{"compound": "Ru (ruthenium metal)", "method": "RPBE", "change in relaxed volume from rev-vdW-DF2's [%]": 2.6}
{"compound": "ZnO (zinc(II) oxide)", "system": "magnesium on the zinc site, charge 0, atom: O with 1 Mg at 1.95 Å and 3 Zn at 1.97 to 1.98 Å, 2.0 Å from the defect", "method": "r2SCAN", "Bader charge of O (ground state) [e]": -1.36, "change in the Bader charge of O (from the perfect crystal) [e]": -0.09}
{"compound": "non-crystalline In–Ga–Zn oxide with [In]:[Ga]:[Zn] = 1:3:2", "system": "In atom (neighbours O at 2.06, 2.07, 2.14, 2.16 and 2.34 Å; nearest metal In at 3.34 Å; 3.65 Å from the defect) at an O vacancy holding one H (charge 0; as H on metal; the missing O was bonded to 2 Ga and 1 Zn; nearest metals Ga at 1.7 Å, Zn at 1.9 Å, Ga at 1.9 Å, Ga at 2.9 Å and Zn at 3.5 Å)", "method": "HSE06 on r2SCAN geometries", "remark": "a learned potential made the glass; this form is never the stable one in HSE06", "net s spin on the atom (in its PAW sphere) [electrons]": 0.001, "net p spin on the atom (in its PAW sphere) [electrons]": 0.001, "net d spin on the atom (in its PAW sphere) [electrons]": 0.000}
{"compound": "amorphous InGaZnO4", "system": "O atom (neighbours Zn at 1.92 Å (which has 4 O), Zn at 2.03 Å (4 O), In at 2.17 Å (6 O), In at 2.23 Å (6 O); 2.58 Å from the defect) at an O vacancy holding one H (charge +1; as H on metal; the missing O was bonded to 1 Ga and 2 Zn; nearest metals Ga at 1.7 Å, Zn at 2.2 Å, Zn at 2.3 Å, Ga at 3.2 Å and Ga at 3.4 Å)", "method": "HSE06 ΔSCF on r2SCAN geometries", "remark": "not checked against measurements; a learned potential made the glass; without the cell's charged background, about 0.2 eV higher per unit of positive charge", "core-level O 1s binding-energy shift (relative to its element's mean in the defect-free film) [eV]": -0.09}
{"compound": "SiMe3(OEt) adsorbed on α-cristobalite SiO2(101) with 2.4 OSiMe3 and 2.4 OH per nm²", "system": "molecular adsorbate, areal density 0.61 nm⁻²", "method": "r2SCAN+rVV10", "remark": "distant slab atoms move, so it may depend on the cell's size; one of several forms of this termination", "net Bader charge on the adsorbate [e]": 0.02, "vacuum level shift on adsorption [eV]": -0.28}
{"compound": "H ingress at the Si-terminated (011) face of PtSi", "system": "axes b < a < c, 1.3 H atoms/nm², from its most stable site on the surface to that up to 2.37 Å deep, no tunneling", "method": "r2SCAN+rVV10 + harmonic transition-state theory on rescaled rev-vdW-DF2 geometries and vibrations", "remark": "not checked against measurements; run without spin, though it may be magnetic", "log10 of the rate constant in s⁻¹ (200 °C)": -9.4, "log10 of the rate constant in s⁻¹ (300 °C)": -5.4, "log10 of the rate constant in s⁻¹ (400 °C)": -2.6}
{"compound": "gas-phase dissociative ionization e⁻ + SnCpCl3 → SnCl3⁺ + Cp + 2 e⁻", "method": "r2SCAN-D4//ωB97X-D3(BJ)", "remark": "not checked against measurements", "thermochemical threshold energy at 0 K [eV]": 10.76}
{"compound": "MoF6 on clean α-MoO3(010)", "system": "molecular adsorbate, areal density 0.77 nm⁻²", "method": "r2SCAN+rVV10", "remark": "not checked against measurements", "adsorption energy (negative if bound) [eV]": -0.40}